Simulation summary

Crystal	Space group	Case	Functional	Remark	Result
hafnium iron germanide Hf₄Fe₄Ge₇	I4/mmm, no. 139	-	DFT-r2SCAN	-	shear modulus 90.4 GPa; Young's modulus 223 GPa; transverse contraction ratio 0.24; ρ 10.4 g/cc; modulus of hydrostatic compression 140 GPa; AU 0.17
TlSb₃S₅	P2₁/c, no. 14	121Sb Mössbauer spectrum	r2SCAN+rVV10	-	⟨δ⟩ relative to InSb -5.03 mm/s
thallium lead iron bromide TlPbFeBr₅	C2/c, no. 15	-	r2SCAN+U+rVV10	-	⟨V_Bader⟩(Tl) 34.2 Å^3; ⟨V_Bader⟩(Pb) 25.5 Å^3; ⟨V_Bader⟩(Fe) 14.9 Å^3; ⟨V_Bader⟩(Br) 40.6 Å^3
cesium sodium vanadium bromide Cs₂NaVBr₆	Fm3̄m, no. 225	-	r2SCAN+U+rVV10 shifted to the HSE06 gap	-	direct-transition absorption coefficient α(589 nm) 0.00 per μm; ideal solar cell efficiency η (thickness L = 0.5 μm, direct absorption) 7.4 %
sodium manganese indium selenide Na₃Mn₂InSe₆	C2/m, no. 12	-	DFT-r2SCAN	-	zz component of the Mn electric-field-gradient tensor in its principal axis system -0.10 ×10²¹ V/m²; ηQ(Mn) 0.67; modulus of the manganese nuclear quadrupole coupling e²Qq/h 0.798 MHz; highest nuclear quadrupole resonance frequency of manganese 0.223 MHz; zz component of the In electric-field-gradient tensor in its principal axis system 0.91 ×10²¹ V/m²; ηQ(In) 0.13
Li₄Cr₃Sn₂V₃O₁₆	P1, no. 1	-	r2SCAN+U	-	electron effective mass in a direction tilted 4 degrees from the a axis 16 m₀
SrV(PO₄)₂	P1̄, no. 2	-	DFT-HSE06	-	maximum absolute local magnetic moment on V (atomic-sphere integration) 0.79 μB
YZnPO	P4/nmm, no. 129	-	DFT-r2SCAN	-	average partial charge on yttrium by Bader partitioning 2.16 e; average partial charge on zinc by Bader partitioning 0.59 e; average partial charge on phosphorus by Bader partitioning -1.33 e; average partial charge on oxygen by Bader partitioning -1.42 e
Hf2Al4C5	R-3m	-	DFT-r2SCAN	metallic, and in good metals electrons carry most of the heat	bulk modulus divided by modulus of rigidity 1.38; P-wave velocity VP 7.62 km s⁻¹; transverse acoustic velocity 4.63 km s⁻¹; Debye velocity 5.12 km s⁻¹; Debye temperature TD 669 K; theoretical minimum κL 1.8 W/mK
Sr₂MgAg₃Sn₄ intermetallic	P4̄m2, no. 115	-	DFT-r2SCAN	-	spectral position of the reflectivity minimum 540 nm; reflectance at the dip minimum 42 %
rubidium gallium hydride Rb₈Ga₅H₁₅	Fd3̄, no. 203	-	DFT-r2SCAN	-	electron effective mass 1.90 m₀
V₁₂RhPt₃ intermetallic	Pmmm, no. 47	-	DFT-r2SCAN	-	⟨V_Bader⟩(V) 10.9 Å^3; ⟨V_Bader⟩(Rh) 20.6 Å^3; ⟨V_Bader⟩(Pt) 22.5 Å^3